First-principles data

r²SCAN predicts that Hf-site Al in TiN(111)/o-phase Hf0.5Zr0.5O2/TiN(111) (7.7 Å from the electrode's outer plane at interface 2, in the orthorhombic Hf0.5Zr0.5O2, at a site bonded to 7 O, 6.3×10¹³ per cm²) (remark: one site in one model; far spins add noise; not checked against measurements) has a formation energy at the Fermi level of the electrode, with fcc Al and hcp Hf as reservoirs of 1.67 eV.
r2SCAN + SOC + a Boltzmann size-effect model predicts that LaOs2Si2 (space group I4/mmm, no. 139) (averaged over orientations, single crystal with fully diffuse surfaces) (remark: not checked against measurements; its bulk resistivity comes from a calculation that missed its lab check) has a resistivity of a 5 nm wide square wire at 295 K of 61.5 μΩ-cm, a resistivity of a 10 nm wide square wire at 295 K of 42.4 μΩ-cm, a resistivity of a 20 nm wide square wire at 295 K of 32.9 μΩ-cm and a resistivity of a 50 nm wide square wire at 295 K of 27.5 μΩ-cm.
r2SCAN+rVV10 predicts that N-doped Pca2₁ ZrO2 with N substituting on 3.12% of the anion sublattice and compensating O vacancies on 1.56% of O sites ((111) film at -2% biaxial strain, Zr32O61N2 cell, single domain, axis 1 the long one and 3 along the polarization as counted from fluorite) (remark: not checked against measurements) has a piezoelectric charge constant d33,f of a clamped film, perpendicular to the film plane of -3.36 pm/V.
r2SCAN ΔSCF gives a defect pair of S at the O position and C at the O position (S_O–C_O) in monoclinic hafnium dioxide (space group P21/c, no. 14) (charge 0, on the O site with 3 Hf at 2.04 to 2.14 Å and the O site with 4 Hf at 2.14 to 2.25 Å, atom: C with 1 S at 1.82 Å and 4 Hf at 2.18 to 2.62 Å, part of the defect) (remark: such values missed their lab check) a C 1s core-level binding energy shift relative to interstitial C in charge state +4 of -10.03 eV, an initial-state contribution to the C 1s core-level shift relative to interstitial C in charge state +4 of -8.68 eV and a core-hole screening contribution to the C 1s binding-energy shift with respect to the carbon interstitial with charge +4 of -1.35 eV.
r²SCAN predicts that a free-standing 0.66 nm thick (100) film of CoSi (space group P213) (12 atomic layers, both faces Co/Si-terminated and cut 0.87 Å above the next Co/Si layer) (remark: magnetic here, unlike the bulk, perhaps spuriously) has a relaxed interlayer distance between layers 1 and 2 from the top (negative because their order is reversed) of -0.025 angstrom, a relaxed interlayer distance between layers 2 and 3 from the top of 0.610 angstrom and a relaxed interlayer distance between layers 3 and 4 from the top of 0.255 angstrom.
ωB97X-D3(BJ) predicts that gaseous Si2Cl6⁻ (doublet, anion of: hexachlorodisilane (HCDS)) has an energy of zero-point vibrations of 0.288 eV, a lowest harmonic frequency of 20 cm-1 and an ω_max (harmonic) of 561 cm-1.
r²SCAN predicts that an O atom (bonded to 3 In; 3.38 Å from the defect) at an O vacancy holding one H (charge -1; as H on metal; the missing O was bonded to 1 Ga and 2 Zn; nearest metals In at 1.6 Å, In at 1.8 Å, Zn at 1.9 Å, Zn at 3.5 Å and In at 3.6 Å) in non-crystalline In–Ga–Zn oxide with [In]:[Ga]:[Zn] = 5:1:3 (remark: such values missed their lab check; a learned potential made the glass; it may ionize in a larger cell; metals trap two of the electrons, and in HSE06 such forms are almost never as stable as charge +1) has a ¹⁷O quadrupole coupling constant (C_Q) of 4.07 MHz and a quadrupole asymmetry parameter η of 0.34.
rev-vdW-DF2//r2SCAN+rVV10 gives the reaction Mo(cht)(CO)3 → Mo(cht)(CO)2* + CO* (Mo(cht)(CO)3 = tricarbonyl(cycloheptatriene)molybdenum) on bare Mo(110) slab (1.12 nm² cell) (remark: not checked against measurements) a reaction energy with the products still adsorbed and the surface annealed, referenced to the separated reactants of -5.57 eV.
r²SCAN predicts that a Ga atom (bonded to 4 O; 2.70 Å from the defect) at interstitial H (charge -1; as a hydroxyl; nearest metals Ga at 2.4 Å, Zn at 2.4 Å, Ga at 2.7 Å, Ga at 2.9 Å and Ga at 2.9 Å) in amorphous Ga-Zn oxide (Ga:Zn = 2:1) (remark: not checked against measurements; a learned potential made the glass; metals trap two of the electrons, and in HSE06 such forms are almost never as stable as charge +1; includes a lasting rearrangement of the glass; without the cell's charged background, about 0.2 eV higher per unit of positive charge; with the core hole its sign may differ) has an initial-state chemical shift of the Ga 1s binding energy from its mean in the defect-free film of -0.02 eV and a defect-induced initial-state shift in the Ga 1s binding energy of the same atom of 0.12 eV.
r2SCAN+rVV10 predicts that the band of the Mo-O stretch of O bonded to Mo (one mode per cell) at the reacting site after the step O-H* + MoOCl4 → O-MoOCl3* + HCl on α-Al2O3(0001) (hydroxylated, bridging OH: 15.3 nm⁻²) (1.4 nm² cell) (remark: not checked against measurements; the product may have lower forms) has an integrated IR absorption intensity per cell, polarised along the surface normal of 5.0 km/mol.
r2SCAN+rVV10 predicts that the reaction phenol → OPh* + H* (by O-H scission, opening one of the surface's Si-N bonds) on a-Si3N4 with an areal density of 4.3 per nm² for NH2 and 4.3 per nm² for NH (1.16 nm² cell) (remark: its edge-sharing tetrahedra may be unusually reactive; one patch of a glass that a learned potential made; the slab has a lower form) has an interatomic distance across the newly formed H–N bond in the relaxed product of 1.01 angstrom and an interatomic distance across the newly formed O–Si bond in the relaxed product of 1.69 angstrom.
HSE06 on r2SCAN geometries predicts that Si substituting for Ga at a c-type threading screw dislocation (TSD) in gallium(III) nitride (GaN) (space group P63mc, no. 186) (Burgers vector [0001], line along [0001], lowest core structure found, one defect per 10.4 Å of line) (remark: the same calculation in r2SCAN missed its lab check in Si) has a defect–dislocation interaction energy at defect charge q = +1, with attraction counted as positive of 0.48 eV.